ZnCa2SrBa (P4/mmm, No. 123) | DFT (r2SCAN) | ΔHf -0.03 eV/atom
SnCuLaS3 (P21/m, No. 11) | DFT (r2SCAN) (remark: doubtful: it relaxed to a cell whose proportions differ from the given one's by over 8%) | vt (polycrystal) 1.873 km/s | Debye temperature from elastic wave velocities 213.7 K